Q: What does DFT-HSE06 give for the (001) surface plane of KSb₂PO₁₂S₂ [P1̄] (top layer O, then S, 2 O, O and K, from the bulk band edges)?
A: The electron affinity (EA) is 3.61 eV.